Simulation summary

crystal & space group & method & calculated band gap [eV] \\
\hline
CaNiSnO(PO4)2 & Pnma & HSE & 4.5 \\
V$_2$MoO$_8$ & C2/m, #12 & HSE & 0.8 \\